Computed values

At the r2SCAN meta-GGA level, the (013) facet of orthorhombic Fe2Ni (No. 62) shows a surface energy of 2.31 J/m2.
According to r2SCAN meta-GGA, the (041) surface of Rb3Cu2O5 (Cmcm) has a surface energy of 0.22 J/m2.
At the r2SCAN meta-GGA level, the (0001) surface of ZrMn2Ru3 (P-3m1) shows a surface energy of 1.97 J/m2.
At the r2SCAN meta-GGA level, the (3-2-12) facet of rhombohedral Sr7Sn(BO3)6 (No. 148) shows a surface energy of 0.80 J/m2.
At the r2SCAN meta-GGA level, the (10-3) facet of monoclinic TiTaOs8 (No. 6) shows a surface energy of 2.88 J/m2.
At the r2SCAN meta-GGA level, the (331) surface of half-Heusler TiNiSn (F-43m) (no spin) (remark: may be polar) shows a surface energy of 2.09 J/m2.
At the r2SCAN meta-GGA level, the (221) surface of Mn3Sn (Pm-3m) shows a surface energy of 1.25 J/m2.
At the r2SCAN+rVV10 level, the (20-21) facet of hexagonal MgMnCo3Ge (No. 186) shows a surface energy of 2.11 J/m2.